m-HfO2, F_i-Ti_Hf, defect charge of -1 by r2SCAN → QTAIM charge of a single O atom 2.8 Å away from the defect centre -1.28 e, QTAIM charge of a single O atom 3.0 Å away from the defect centre -1.19 e, QTAIM charge of a single O atom 3.1 Å away from the defect centre -1.35 e, QTAIM charge of a single O atom 3.3 Å away from the defect centre -1.33 e, QTAIM charge of a single O atom 3.4 Å away from the defect centre -1.33 e, mean Bader charge on 2 O atoms at 3.6 Å from the defect centre -1.30 e
clean β-Ga2O3(010) surface, surface O atom (bonded to 2 Ga, and to Hf of the adsorbate; 0.1 Å below the adsorbate-free surface's top heavy atom; one of 2 alike) beside intact adsorbed HfCp(NMe2)3, adsorbed at an areal density of 0.73/nm² by r²SCAN on r²SCAN+rVV10 geometries (remark: the surface is metastable, as it has a lower form; partly dissociated, with a bond stretched by over 18%; a bond of the surface opens) → Bader atomic charge q(O) in the electronic ground state -1.28 e, Bader charge on O in the core-hole state, including the charge of the hole -0.78 e, initial-state O 1s CLS range over like atoms (max − min) 0.14 eV
α-cristobalite SiO2(101) surface with 4.9 OCH3 groups per nm², surface O atom (bonded to Si, and to Ga of the adsorbate; 1.3 Å below the adsorbate-free surface's top heavy atom) beside reacted GaMe3 (split into C2H6Ga (on O) and C2H6 (with CH3 from the slab, with no bond to the surface)), adsorbed at an areal density of 0.61/nm² by r²SCAN on r²SCAN+rVV10 geometries (remark: other products may be lower) → Bader atomic charge q(O) in the electronic ground state -1.50 e, Bader charge on O in the core-hole state, including the charge of the hole -0.85 e
monoclinic ZrO2, Va_O-Ga_Zr, charge state -3, at the O site coordinated by 3 Zr at 2.05–2.16 Å by r2SCAN → QTAIM charge of a single O atom 2.1 Å away from the defect centre -1.30 e, QTAIM charge of a single O atom 2.4 Å away from the defect centre -1.33 e, QTAIM charge of a single O atom 2.5 Å away from the defect centre -1.25 e, QTAIM charge of a single Zr atom 2.7 Å away from the defect centre 2.49 e, QTAIM charge of a single O atom 2.8 Å away from the defect centre -1.30 e, QTAIM charge of a single Zr atom 2.9 Å away from the defect centre 2.29 e
hexagonal La2O3(0001) hydroxylated to 10.0 OH groups/nm², surface O atom (bonded to O and 3 La; 2.7 Å below the adsorbate-free surface's top heavy atom) beside reacted F2 (split into 2 × F (on La)), adsorbed at an areal density of 0.83/nm² by r²SCAN on r²SCAN+rVV10 geometries (remark: one of several forms of this termination; the surface is metastable, as it has a lower form; other products may be lower; a little less sure, as it converged slowly) → Bader charge on O in the core-hole state, including the charge of the hole -0.43 e
sapphire (Al2O3), Hf_Al-F_O, defect charge of 0 by r2SCAN → QTAIM charge of a single O atom 2.1 Å away from the defect centre -1.59 e, QTAIM charge of a single O atom 2.2 Å away from the defect centre -1.59 e, QTAIM charge of a single Al atom 2.2 Å away from the defect centre 2.51 e, Bader charge on a single Al atom at 2.5 Å from the defect centre, the lower of 2 distinct values there 2.10 e, q_Bader(Al) for one atom 2.5 Å from the defect center (higher of 2 distinct values at this distance) 2.51 e, QTAIM charge of a single O atom 2.5 Å away from the defect centre -1.55 e